Q: What does PBEsol give for Bi located at the Σ5 (001) twist grain boundary of bcc Mo (0.99 nm² per solute atom) (remark: only its sign in r2SCAN was checked against measurements)?
A: The Rice-Wang change in the work of separation per solute atom (negative if embrittling) (solute at its most stable site on either fracture surface) is -3.46 eV.